BaSrCa8 (space group P4/m, no. 83) / LDA / density of states N(E) averaged over approximately EF ± 0.2 eV: 1.199 states/eV per atom
ThBi2 (space group P4/nmm), (100) surface, 9.0 Å film / r2SCAN (remark: doubtful) / density of states N(E) averaged over approximately EF ± 0.2 eV: 0.543 states/eV per atom
ReRu(11-20) (space group R-3m, no. 166), t_film = 6.8 Å / LDA (VWN) / density of states N(E) averaged over approximately EF ± 0.2 eV: 1.010 states/eV per atom
TaGe2Sb (space group R3m, no. 160) / r2SCAN / density of states N(E) averaged over approximately EF ± 0.2 eV: 0.518 states/eV per atom / Fermi velocity averaged over the Fermi surface: 3.894 10⁵ m/s
MgY2C2(11-20) (space group P-6m2, no. 187), t_film = 5.6 Å / r2SCAN / density of states N(E) averaged over approximately EF ± 0.2 eV: 0.495 states/eV per atom
BaNiS2(100) (space group P4/nmm, no. 129), t_film = 4.3 Å / r2SCAN / density of states N(E) averaged over approximately EF ± 0.2 eV: 0.866 states/eV per atom
Ta2ReRu (space group Fm-3m, no. 225) / PBE / density of states N(E) averaged over approximately EF ± 0.2 eV: 0.669 states/eV per atom / Fermi velocity averaged over the Fermi surface: 4.481 10⁵ m/s
TiW(001) (space group P21/m, no. 11), t_film = 10.3 Å / PBE / density of states N(E) averaged over approximately EF ± 0.2 eV: 1.375 states/eV per atom